compound & symmetry & functional & remark & ω_max(Γ) [cm-1] \\
\hline
HfZrO2Se2 & Pmm2 & PBEsol & without LO-TO splitting & 474 \\